Calculated properties

When a (100) slab of calcium hexafluorotitanate (C2/m) (12.3 Å thick) is calculated with PBEsol, the computed band-gap energy is 4.6 eV.